Calculated properties

formula, symmetry, case, functional, result
orthorhombic Ba₂HfOS₃, Immm, "Br incorporated on the S sublattice (next to 1 Hf), 1 of 15 replaced", DFT-r2SCAN, substitution energy E_sub 0.5 eV
triclinic Cu₂ZnSiSSe₃, P1, "neutral Cu-site vacancy, periodic cell with 40 atoms", DFT-r2SCAN, calculated maximum gap around the Fermi energy 1.202 eV; calculated gap between the highest occupied and lowest unoccupied levels 0.000 eV